1. alpha-quartz SiO₂, Zr–Li defect pair (Zr_Si–Liᵢ), total magnetization (μB): 0 for q = +1, 1 for q = 0: HISS (remark: such values missed their lab check) relaxation energy (charge +1, from the geometry of charge 0) 1.32 eV, Huang Rhys factor (charge +1, from the geometry of charge 0) 35, effective phonon energy (charge +1, along the +1/0 configuration coordinate) 31 meV, relaxation energy (charge 0, from the geometry of charge +1) 1.34 eV, Huang Rhys factor (charge 0, from the geometry of charge +1) 34, effective phonon energy (charge 0, along the +1/0 configuration coordinate) 32 meV
2. baddeleyite-type HfO₂, C–La defect pair (C_O–La_Hf), 3-fold Hf-coordinated O site, mean distance 2.08 Å, total magnetic moment 0 μB for q = +3 and 1 μB for q = +2: HSE06 (remark: it has rearranged away from the named sites; such values missed their lab check) relaxation energy (charge +3, from the geometry of charge +2) 1.52 eV, Huang Rhys factor (charge +3, from the geometry of charge +2) 37, effective phonon energy (charge +3, along the +3/+2 configuration coordinate) 36 meV, relaxation energy (charge +2, from the geometry of charge +3) 1.31 eV, Huang Rhys factor (charge +2, from the geometry of charge +3) 31, effective phonon energy (charge +2, along the +3/+2 configuration coordinate) 37 meV
3. GaAs, C–vacancy defect pair (C_As–V_As), total magnetization (μB): 1 for q = +1, 0 for q = 0: HSE06 (remark: one charge is never the lowest (negative U); from an extrapolated curve; such values missed their lab check) relaxation energy (charge +1, from the geometry of charge 0) 0.73 eV
4. AlN, Al-site Os, total magnetization (μB): 2 for q = +3, 1 for q = +2: HSE06 (remark: such values missed their lab check) relaxation energy (charge +3, from the geometry of charge +2) 0.69 eV, Huang Rhys factor (charge +3, from the geometry of charge +2) 16, effective phonon energy (charge +3, along the +3/+2 configuration coordinate) 35 meV, relaxation energy (charge +2, from the geometry of charge +3) 0.70 eV, Huang Rhys factor (charge +2, from the geometry of charge +3) 16, effective phonon energy (charge +2, along the +3/+2 configuration coordinate) 35 meV
5. GaN, Fe in an interstitial position, total magnetization (μB): 4 for q = +2, 3 for q = +1: HSE06 (remark: such values missed their lab check) relaxation energy (charge +2, from the geometry of charge +1) 0.64 eV, Huang Rhys factor (charge +2, from the geometry of charge +1) 15, effective phonon energy (charge +2, along the +2/+1 configuration coordinate) 36 meV, relaxation energy (charge +1, from the geometry of charge +2) 0.68 eV, Huang Rhys factor (charge +1, from the geometry of charge +2) 17, effective phonon energy (charge +1, along the +2/+1 configuration coordinate) 36 meV